First-principles data

crystal, symmetry, functional, theoretical bandgap [eV]
sodium nickel osmium oxide Na2NiOsO6, P2_1/c, HSE, 2.00
C6H7NO6S2, P-1, HSE, 4.97
Bi2CuScSe5, Cmc21, HSE, 1.23
strontium lanthanum iron oxide SrLaFe2O6, R32, HSE, 0.00
Al2GeO4, Ama2, HSE, 5.32
Th3P2N2, R-3m, HSE, 1.43
sodium magnesium chromium fluoride NaMgCrF6, P-31c, r²SCAN+U, 4.28
potassium lithium molybdenum oxide KLiMoO4, Cc, HSE, 6.14
CsAuPo, Pmma, HSE, 1.60
Pb2GeI6, R-3m, HSE, 2.43
lithium iron palladium oxide Li4FePdO6, C2, HSE, 1.25
sodium yttrium titanium telluride Na3Y2TiTe6, C2/m, HSE, 1.42